Calculated properties

Formula & Symmetry & Theory & Electron effective mass m* [m0] \\
\hline
LiCr2InF8 & I422 & PBE & 0.73 \\